[r²SCAN+D3(BJ)-ATM] Ba2ZnO2Br2 (space group C2/m), on the lattice of Sr2ZnO2Br2: computed band gap = 4.5 eV
[HSE06] dhcp palladium, +1.6% uniaxial strain along [11-20], other dimensions held: computed band gap = 0.0 eV [measured: unstrained Pd (phase not stated): band gap 0 eV (a metal, no gap)]
[HSE06] SnSiGe2 (space group #156): computed smallest direct gap = 0.224 eV
[r2SCAN] Mn2CaNAs (space group #63) (remark: without LO-TO splitting): highest zone-center phonon = 743 cm-1